| Crystal | Space group | Case | Functional | Remark | Result |
|---|---|---|---|---|---|
| Ag<sub>3</sub>BO<sub>3</sub> | R-3c, rhombohedral | - | r2SCAN meta-GGA | without LO-TO splitting | top zone-centre optical mode 1238 cm^-1 |
| Sr3LaP3 | P213 | at 600 K | r2SCAN+rVV10 | - | median mean free path of heat-carrying phonons 13 nm; median velocity of the phonons responsible for heat conduction 2.2 km/s; median lifetime of the phonons responsible for heat conduction 4.7 ps |